Crystal & Space group & Theory & E$_{form}$ [eV atom⁻¹] \\
\hline
Be$_2$Ta$_3$N$_4$ & P6$_3$/mmc & r2SCAN & -1.03 \\
MgCo2O4 & Pnma & r2SCAN & -1.77 \\